Computed values

According to DFT (PBEsol), ordered Sr0.5Ca0.5Se3 (space group #81) (same cell size and shape as SrCaS6) has a calculated direct gap E_g,dir of 1.093 eV.
According to r2SCAN meta-GGA, LaIr2Zn2B (lanthanum iridium zinc boride) (space group #123) has a room-temperature resistivity of 24 μΩ·cm.